Simulation summary

PBEsol gives the V(Cu)-Au(Cu) complex in Cu (in the lowest-energy configuration along its migration path) (remark: a rival form or path lies close; this method missed its lab check) a trace of the relaxation volume tensor of 2.3 Å3.

HSE06 predicts that the O(C)-Al(C) complex in C (Fd3̄m, #227) (ground-state structure at each charge state q) has an Ω_rel for q = +1 with EF at the valence-band maximum of 10.5 Å3, a charge-state +1 relaxation volume, Fermi level pinned to the conduction band edge of 11.3 Å3, a biaxial strain coefficient of the formation energy ((001) plane, tensile strain positive) in charge state +1, Fermi energy at the valence-band maximum of -541 meV/%, a dE_f/dε for uniaxial stress ∥ [110] (ε > 0 in tension, q = +1, EF = E_VBM, min. over orientations) of -306 meV/% and a maximum strain derivative of the defect formation energy over orientations, uniaxial tension along [110], charge state +1, Fermi level at the VBM of -230 meV/%.

HSE06 gives a Niᵢ center in AlN (in the lowest-energy configuration along its migration path) (remark: not checked against measurements) a relaxation volume of the defect with charge 0 of 10.4 Å3.

HSE06 gives a Pt(Si) center in 4H-CSi (ground-state structure at each charge state q) (remark: the spin is unsure; not checked against measurements) a relaxation volume of the defect with charge 0 of 6.7 Å3, a biaxial strain coefficient of the formation energy, (001) plane, tensile strain positive, charge state q = 0 of -145 meV/%, a dE_f/dε for uniaxial stress ∥ [100] (ε > 0 in tension, q = 0, min. over orientations) of -104 meV/% and a strain derivative of the defect formation energy for uniaxial stress along [100] (tensile strain positive), charge state 0, maximum over defect orientations of -34 meV/%.

r²SCAN gives a Hf(Al) center in Al₃Sc (Pm3̄m, #221) an Ω_rel (supercell size: 216 sites) of 12.3 Å3, a minimum interatomic distance between the defect atom and Al of 2.88 angstrom and a Bader net charge of the hafnium atom forming the defect of 0.38 e.

PBEsol predicts that a Hf(Ir) center in Ir (remark: this method missed its lab check) has a trace of the relaxation volume tensor of 4.4 Å3, a rate of change of formation energy with (111) in-plane biaxial tensile strain of -160 meV/% and a strain coefficient of the formation energy for uniaxial stress along [100], tension positive of -46 meV/%.

r²SCAN gives interstitial H in rutile SnO2 (P42/mnm) (in the lowest form on its migration path) (remark: not checked against measurements) an Ω_rel for q = +1 with EF at the valence-band maximum of 2.0 Å3 and a charge-state +1 relaxation volume, Fermi level pinned to the conduction band edge of 10.6 Å3.

DD-r2SCAN predicts that a Nᵢ center in Si (ground-state structure at each charge state q) has an Ω_rel for q = -1 with EF at the valence-band maximum of 10.3 Å3, a charge-state -1 relaxation volume, Fermi level pinned to the conduction band edge of 13.1 Å3, a (dE_f/dε_∥)_min over orientations, (001) biaxial strain, tension positive, q = -1, EF = E_VBM of -81 meV/%, a (dE_f/dε_∥)_max over orientations, (001) biaxial strain, tension positive, q = -1, EF = E_VBM of -80 meV/%, a dE_f/dε for uniaxial stress ∥ [110] (ε > 0 in tension, q = -1, EF = E_VBM, min. over orientations) of -102 meV/% and a maximum strain derivative of the defect formation energy over orientations, uniaxial tension along [110], charge state -1, Fermi level at the VBM of 25 meV/%.

HSE06 predicts that the Cuᵢ-N(O) complex in m-HfO₂ (ground-state structure at each charge state q) (remark: not checked against measurements) has an Ω_rel for q = +1 with EF at the valence-band maximum of 7.4 Å3 and a charge-state +1 relaxation volume, Fermi level pinned to the conduction band edge of 7.5 Å3.

HSE06 gives interstitial N in α-Al2O3 (R-3c) (in its lowest form at each charge) (remark: the same atoms are lower as another defect; a doubtful state; not checked against measurements) an Ω_rel for q = -3 with EF at the valence-band maximum of 18.2 Å3, a charge-state -3 relaxation volume, Fermi level pinned to the conduction band edge of -6.5 Å3, a biaxial strain coefficient of the formation energy ((001) plane, tensile strain positive) in charge state -3, Fermi energy at the valence-band maximum of -766 meV/%, a dE_f/dε for uniaxial stress ∥ [100] (ε > 0 in tension, q = -3, EF = E_VBM, min. over orientations) of -294 meV/% and a maximum strain derivative of the defect formation energy over orientations, uniaxial tension along [100], charge state -3, Fermi level at the VBM of -240 meV/%.

DD-r2SCAN predicts that a Li(Be) center in wurtzite BeO (ground-state structure at each charge state q) (remark: not checked against measurements) has an Ω_rel for q = -1 with EF at the valence-band maximum of 5.0 Å3, a charge-state -1 relaxation volume, Fermi level pinned to the conduction band edge of -3.1 Å3, a biaxial strain coefficient of the formation energy ((001) plane, tensile strain positive) in charge state -1, Fermi energy at the valence-band maximum of -190 meV/% and a strain sensitivity of the charged-state formation energy at the VBM, q = -1, uniaxial tensile stress along [100], signed per unit tensile strain of -72 meV/%.

r²SCAN gives a Heᵢ center in Al (in the lowest-energy configuration along its migration path) (remark: a rival form or path lies close; the same calculation in PBEsol missed its lab check) a trace of the relaxation volume tensor of 13.3 Å3.

DD-r2SCAN predicts that C on O's site next to a vacancy of O in monoclinic ZrO2 (P21/c) (in its lowest form at each charge) (remark: not checked against measurements) has a relaxation volume of the defect with charge 0 of 6.2 Å3, a biaxial strain coefficient of the formation energy, (001) plane, tensile strain positive, charge state q = 0 of -42 meV/% and a strain derivative of the defect formation energy under uniaxial tension along [100], charge state 0 of -47 meV/%.

r2SCAN (VASP) predicts that Sn_Ge at the (111) extrinsic stacking fault in Ge (Fd3̄m, #227) (net charge 0 e) has a V_rel (far from the fault) of 10.7 Å3.

RPBE predicts that a Fᵢ center in C54 Si₂Ti (in the lowest-energy configuration along its migration path) (remark: a rival form or path lies close; not checked against measurements) has a trace of the relaxation volume tensor of 16.3 Å3.

r2SCAN (VASP) gives Sb_As at the (110) APB in AsGa (F4̄3m, #216) (after a lateral shift from the ideal structure, charge state 0) a V_rel (far from the fault) of 10.9 Å3.